tetragonal BaBi2Mg2 (space group I4/mmm, #139), (101) slab, 13.2 Å thick film by mBEEF -> valence band maximum below the vacuum level 4.51 eV
cubic Bi2Ni3Se2 (space group I213, #199) by HSE06 -> electronic density of states near the Fermi level (within about 0.4 eV) 0.227 states/eV per atom
cubic nickel diantimonide (space group Pa-3, #205), (001) slab, 12.4 Å thick film by HSE12s -> computed VBM–CBM gap 0.00 eV
tetragonal BeHgS2 (space group P-4m2, #115), Al at the Hg position, 1 of 8 replaced by PBEsol -> energy of substitution -0.73 eV